Calculated properties

MgIn2GeO6 [R-3]; HSE06; density: 6.421 g/cm³; mean distance to the nearest neighbour: 1.955 Å; lattice constant a: 5.312 Å; lattice constant c: 13.42 Å; mean distance from the In site to its 3 nearest neighbours: 2.079 Å